## Bi4Sb2Se4Te5 (Cm, #8), two-dimensional crystal, 2-layer-thick film
HSE06+D3 results
cleavage energy: 0.23 J/m²

## Cu7Al3 (C2/m, #12)
HISS results
computed band gap: 0.00 eV